atomic Cl adsorbed on Si-terminated NiSi2(111) precovered with 6.1 I per nm², 1.15 nm² cell | rev-vdW-DF2 | smallest bond length between Cl of the adsorbate and Si of the surface 2.07 Å